We ran r2SCAN on HSE06 geometries on the point defect Cr_Ti in anatase TiO2 (charge state 0, spin S = 1, roughly C2v local symmetry) and found that its net spin on all the Cr atoms is 1.94 electrons, its net spin on all the O atoms is -0.04 electrons and its net spin on all the Ti atoms is 0.09 electrons.
When the initial complex formed between MoCl4 and CH3CH2OH in the gas phase before protolytic cleavage to Mo(CH3CH2O)Cl3 and HCl (triplet electronic state) is calculated with ωB97X-D3(BJ), the H-Cl distance (bond that the reaction forms) is 2.67 Å and the H-Cl Mayer bond order (bond that the reaction forms) is 0.00.
We ran r2SCAN-D4//ωB97X-D3(BJ) on gaseous Sc(NCO)3 (name: tris(isocyanato)scandium) (remark: not checked against measurements; this method's vertical and adiabatic electronic energies are in an impossible order, so at least one is poor) and found that its vertical ionization energy is 9.83 eV and its adiabatic ionization energy is 9.93 eV.
When Va_Hf-W_Hf in monoclinic HfO2 (M_tot = 1 μ_B at q = +1, M_tot = 0 μ_B at q = 0, metastable state at q = 0) is calculated with DD-r2SCAN (remark: one charge is never the lowest (negative U); the host also self-traps holes; from an extrapolated curve; such barriers missed their lab check, and real ones can be far lower), the classical capture barrier from the configuration-coordinate curves (hole capture at charge 0) is 0.07 eV.
When the aqueous oxidation of the Si-P bond of SiH2(OH)-PH2 (a cluster model of phosphorus-doped silicon) by ClO⁻ (3 more waters included explicitly, 1 mol dm⁻³ etchant, oxidation proceeds stepwise) is calculated with LC-ωPBE-D3(BJ)/SMD//B3LYP-D4 (remark: this method missed its lab check; only the oxidant's O transfer was searched, and its Cl transfer may be much faster), the Gibbs energy barrier at 25 °C (largest rise from the reactants or any minimum reached first) is 66.3 kJ/mol and the log10 of the Eyring rate per bond in s⁻¹ (25 °C, 1 mol/L of etchant) is 1.2.
When the reaction Si-N + CH3OH → Si-OCH3 + H-N of one molecule with one Si-N bond in non-crystalline SiOCN with 11 atom % H (represented by Si40O40N18C10H14) (Si–N scission at a site chosen as representative, 1.78 Å bond, target Si bound to 1 O, 2 N and 1 C, leaving-group N shared by 3 Si with its other bonds at 109° and 126° to the cleaved one) is calculated with r2SCAN on r2SCAN+rVV10 geometries (remark: the same calculation in r2SCAN+rVV10 missed its lab check on reaction energies; the glass is a bond-switching model; the attacked bond doesn't fully break), the reaction energy (from the free gas and the empty glass, negative if favourable) is 1.94 eV.
We ran r2SCAN+rVV10 on the band of the rock of CH3 bonded to Si (mixed with the antisymmetric Si-C stretch of CH3 bonded to Si; the 2nd highest in wavenumber of 3 such; 2 modes per cell) at the reacting site before the step O-SiMe3* + AlMe2(OiPr) → O-AlMe(OiPr)* + SiMe4 (earlier: SiMe3(NMe2) binds at O-H and loses NMe2 as HNMe2) on α-cristobalite SiO2(101) with 4.9 single silanols per nm² (1.6 nm² cell) (remark: such values missed their lab check in r2SCAN+rVV10) and found that its harmonic wavenumber of the band's lowest mode is 758 cm-1 and its harmonic wavenumber of the band's highest mode is 767 cm-1.
When an O atom (bonded to O and Ga of the surface; accepting an H bond from O) of reacted atomic O (turned into HO2 (with OH from the slab, on Ga)) on hydroxylated (010) surface of β-Ga2O3 with OH densities of 5.8 nm⁻² (terminal) and 5.8 nm⁻² (bridging) (coverage = 0.73/nm2) is calculated with PBEsol ΔSCF on r2SCAN+rVV10 geometries (remark: its lab check passed, but had no case like this; other products may be lower; less sure, as electrons probably drifted into a level that the hole pulls down), the core-level O 1s binding energy (from the vacuum level of the adsorbate-free surface, calibrated to one measured line) is 537.44 eV and the core-level O 1s binding-energy shift (relative to the substrate's own line) is 1.67 eV.
We ran r2SCAN+rVV10//rev-vdW-DF2 on H atom adsorbed on Rh(111) precovered with 2.5 methylcyclopentadienyl (MeCp) groups per nm² (surface cell area 1.57 nm²) (remark: the same calculation in rev-vdW-DF2 missed its lab check on clean surfaces; the slab's lower magnetic state isn't used; the clean surface's cell may differ in width) and found that its change in adsorption energy from the clean surface (positive if weaker) is 0.12 eV.
When near-interface Ga dangling bond (N3 backbonds) + OH, Si3N4 on polar GaN (interface 1 (Si3N4 on Ga-polar GaN(0001)), 0.6 Å into the GaN) is calculated with r2SCAN (remark: one site in one model; the site was built around H, so may be tight; a lower structure may be missing; the passivant also bonds to other atoms; its depth differs with its charge; not checked against measurements), the passivation reaction energy (negative if exothermic) exchanging atoms with O2 molecules and H2 molecules (Fermi level at mid-gap of GaN) is -4.25 eV and the passivation reaction energy (negative if exothermic) from H2O, releasing 1/2 H2 (Fermi level at mid-gap of GaN) is -1.77 eV.
When the reaction O-H* + AlMe2(OiPr) → O-AlMe(OiPr)* + CH4 (first ligand exchange) on hydroxylated monoclinic ZrO2 (-111) with terminal OH, bridging OH and H2O densities of 2.3, 2.3 and 2.3 nm⁻² respectively (1.33 nm² surface cell) is calculated with transition-state theory on r2SCAN+rVV10 (remark: this method missed its lab check on barriers; other bonds change too), the log10 of the rate constant of crossing the barrier in s⁻¹ (from the adsorbed state, 100 °C) is 6.0, the log10 of the rate constant of crossing the barrier in s⁻¹ (from the adsorbed state, 200 °C) is 7.4, the log10 of the rate constant of crossing the barrier in s⁻¹ (from the adsorbed state, 300 °C) is 8.4 and the log10 of the rate constant of crossing the barrier in s⁻¹ (from the adsorbed state, 400 °C) is 9.1.
We ran optB88-vdW//rev-vdW-DF2 on the dissociation of adsorbed CH3OH into adsorbed CH3O and H on Ir(111) at an EtCp precoverage of 1.9 nm⁻² (surface cell area 1.61 nm²) (remark: the same calculation in rev-vdW-DF2 missed its lab check on clean surfaces' barriers; it binds differently on the clean surface; the clean surface's cell may differ in width) and found that its energy of the transition state less that on the clean surface, both relative to the gas is 0.02 eV.